Computed values

According to DFT (PBEsol), Li$_{2}$SiF$_{6}$ in P$\bar{3}$1m has an ε(0) of 7.7.

When Bi2Te3 (phase not stated) is measured, the static permittivity is 75 (along c, 15 K). At the r2SCAN meta-GGA level, Bi2Te3 in R-3c (remark: doubtful) shows an ε(0) of 118.3.

At the DFT (PBEsol) level, RbAlAsH in P3m1 shows an ε(0) of 9.6.

According to DFT (PBEsol), weberite Sr$_{2}$Sb$_{2}$O$_{7}$ (-2.4% biaxial strain in (001), no Poisson relaxation) has an ε(0) of 13.5.